DFT results

crystal & system & method & remark & result \\
\hline
amorphous phase of In-Ga-Zn-O with 4:2:3 cation stoichiometry & In atom (bonded to 6 O at 2.06 to 2.44 Å), quenched, defect-free, sample ID 5 & HSE06 on r²SCAN geometries & such values missed their lab check, which had only other elements; a learned potential made the glass; the sign means little, as η is near 1 & nuclear quadrupole interaction constant C_Q(¹¹⁵In) -331 MHz \\
underdense amorphous InGaZnO4 of density 4.75 g/cm³ & In atom (bonded to 6 O; 3.48 Å from the defect) at an O vacancy (charge +2; the missing O was bonded to 1 In, 1 Ga and 1 Zn; nearest metals Ga at 2.1 Å, In at 2.5 Å, Zn at 2.5 Å, In at 3.3 Å and Ga at 3.4 Å) & HSE06 on r²SCAN geometries & such values missed their lab check, which had only other elements; a learned potential made the glass & nuclear quadrupole interaction constant C_Q(¹¹⁵In) -149 MHz \\
amorphous phase of In-Ga-Zn-O with 2:1:1 cation stoichiometry & In atom (bonded to 5 O at 2.03 to 2.22 Å), quenched, defect-free, sample ID 3 & HSE06 on r²SCAN geometries & such values missed their lab check, which had only other elements; a learned potential made the glass & nuclear quadrupole interaction constant C_Q(¹¹⁵In) 251 MHz \\
amorphous In-Ga-Zn oxide (In:Ga:Zn = 1:3:2) & In atom (bonded to 5 O; 2.48 Å from the defect) at an O vacancy (charge 0; the missing O was bonded to 2 In, 1 Ga and 1 Zn; nearest metals In at 1.4 Å, Ga at 1.6 Å, In at 2.5 Å, Zn at 2.6 Å and Ga at 3.7 Å) & LAK on r²SCAN geometries & such values missed their lab check, which had only other elements; a learned potential made the glass & nuclear quadrupole interaction constant C_Q(¹¹⁵In) 402 MHz \\
amorphous InGaO_x (In/Ga = 3/1) & In atom (bonded to 5 O at 2.09 to 2.20 Å), quenched, defect-free, sample ID 3 & LAK on r²SCAN geometries & such values missed their lab check, which had only other elements; a learned potential made the glass; the sign means little, as η is near 1 & nuclear quadrupole interaction constant C_Q(¹¹⁵In) 102 MHz \\
amorphous In-Ga oxide (In:Ga = 1:2) & In atom (bonded to 6 O; 3.93 Å from the defect) at an O vacancy holding one H (charge +1; as H on metal; the missing O was bonded to 1 In and 2 Ga; nearest metals Ga at 1.9 Å, Ga at 2.0 Å, In at 2.3 Å, In at 3.3 Å and Ga at 3.5 Å) & LAK on r²SCAN geometries & such values missed their lab check, which had only other elements; a learned potential made the glass; the sign means little, as η is near 1 & nuclear quadrupole interaction constant C_Q(¹¹⁵In) -163 MHz \\
amorphous InGaO_x (In/Ga = 1/1) & In atom (bonded to 5 O at 2.12 to 2.26 Å), quenched, defect-free, sample ID 4 & HSE06 on r²SCAN geometries & such values missed their lab check, which had only other elements; a learned potential made the glass & nuclear quadrupole interaction constant C_Q(¹¹⁵In) 274 MHz \\
amorphous phase of In-Ga-Zn-O with 5:1:3 cation stoichiometry & In atom (bonded to 5 O; 3.16 Å from the defect) at interstitial H (charge -1; as a hydroxyl; nearest metals Zn at 2.6 Å, In at 2.6 Å, Zn at 3.0 Å, In at 3.0 Å and In at 3.2 Å) & LAK on r²SCAN geometries & such values missed their lab check, which had only other elements; a learned potential made the glass; it may ionize in a larger cell; metals trap two of the electrons, and in HSE06 such forms are almost never as stable as charge +1; includes a lasting rearrangement of the glass & nuclear quadrupole interaction constant C_Q(¹¹⁵In) -173 MHz \\
amorphous phase of In-Ga-Zn-O with 1:2:1 cation stoichiometry & In atom (bonded to 5 O; 2.91 Å from the defect) at interstitial H (charge +1; as a hydroxyl; nearest metals Ga at 2.5 Å, In at 2.7 Å, Zn at 2.7 Å, In at 2.9 Å and Ga at 2.9 Å) & LAK on r²SCAN geometries & such values missed their lab check, which had only other elements; a learned potential made the glass & nuclear quadrupole interaction constant C_Q(¹¹⁵In) 170 MHz \\
In2O3 (amorphous) & In atom (bonded to 5 O at 2.08 to 2.31 Å), quenched, defect-free, sample ID 3 & r²SCAN with semicore states & such values missed their lab check, which had only other elements; a learned potential made the glass & nuclear quadrupole interaction constant C_Q(¹¹⁵In) -243 MHz \\
amorphous InZnO_x (In/Zn = 5/1) & In atom (bonded to 6 O and 1 H; to 6 O without the defect; 2.02 Å from the defect) at interstitial H (charge -1; as H on metal; nearest metals In at 1.9 Å, In at 2.0 Å, In at 2.2 Å, In at 3.2 Å and Zn at 3.3 Å) & DFT-r2SCAN & such values missed their lab check, which had only other elements; a learned potential made the glass; usually not the lowest form at this charge & nuclear quadrupole interaction constant C_Q(¹¹⁵In) -91 MHz; EFG asymmetry parameter η 0.81 \\
amorphous phase of In-Ga-Zn-O with 2:1:2 cation stoichiometry & In atom (bonded to 4 O; to 5 O without the defect; 3.72 Å from the defect) at interstitial H (charge -1; as H on metal; nearest metals Ga at 1.7 Å, Ga at 1.8 Å, In at 2.7 Å, Zn at 3.0 Å and Ga at 3.3 Å) & LAK on r²SCAN geometries & such values missed their lab check, which had only other elements; a learned potential made the glass; usually not the lowest form at this charge & nuclear quadrupole interaction constant C_Q(¹¹⁵In) -187 MHz \\